DFT results

Hf diffusion along the coincidence interface of Ru(0001) with Ti-terminated TiN(111), matched at 16:13 surface cells, rotated by 13.9°, TiN strained by 0.3% and 0.3% by RPBE (remark: the same calculation in r2SCAN missed its lab check; an idealized interface) => diffusion activation energy along [21̄1̄0], including any defect formation 3.71 eV, diffusion activation energy along [011̄0], including any defect formation 3.71 eV, minimum activation energy over directions, referenced to bulk diffusion -0.80 eV, difference between grain-boundary and bulk activation energies plus segregation energy (lowest-barrier direction) -1.06 eV